Simulation summary

We ran SevenNet-l3i5 (machine-learned potential) on a neutral Ge interstitial in SnGeO4 (space group C2/m) (36-atom cell, from the pure elements) and found that its defect formation enthalpy ΔHf is -0.46 eV.

We ran r2SCAN on MnFeCoPt (space group #99) (remark: doubtful: it includes the strain energy of another functional's geometry) and found that its formation enthalpy is -0.07 eV per atom.

We ran PBEsol on MnIrSi2 (space group #12) and found that its theoretical band gap Eg is 0.00 eV.

When Mg5BeNiO8 (space group #71) is calculated with MACE-MPA-0+D3(BJ) (machine-learned potential), the bulk elastic modulus is 143 GPa.

When a molybdenum diarsenide(110) slab (space group #12) (6.1 Å thick) is calculated with r²SCAN+SOC, the theoretical band gap Eg is 0.00 eV. In the lab, bulk MoAs2 (C2/m) shows a band gap of 0 eV (a metal, no gap).

We ran HSEsol on Y2Co2Ga (space group #127) and found that its DOS near EF (about ±0.4 eV) is 0.492 states/eV per atom, its spin polarisation near the Fermi level is -16.65 % and its largest on-site spin moment is 1.612 μ_B.

When a Pd2AgCu3(101) slab (space group #123) (11.4 Å thick) is calculated with HSE06, the vacuum work function is 4.45 eV.

We ran PBEsol+DMFT on Co3Ga2 (space group #123) and found that its long-time d-shell moment in the paramagnet (maximum over sites) is 1.522 μ_B, its max. instantaneous d moment is 1.838 μ_B and its quasiparticle mass renormalisation is 2.818.

When PdSi2P3 (space group #44) is calculated with r2SCAN, the unit-cell edge length a is 3.546 Å, the b-axis lattice constant is 11.31 Å and the c-axis length is 5.484 Å.

We ran BEEF-vdW on a TaNiSi(10-10) slab (space group #189) (15.9 Å thick) and found that its vacuum work function is 4.14 eV.

When CoPd (space group #164) is calculated with PET-OMat-S (machine-learned potential), the mean atomic volume is 13.3 Å³ per atom.

We ran PBEsol on LiAgUF8 (space group #119) (remark: doubtful) and found that its mean electronic dielectric constant ε∞ is 4.151 and its static refractive index n(0) averaged over directions is 2.037.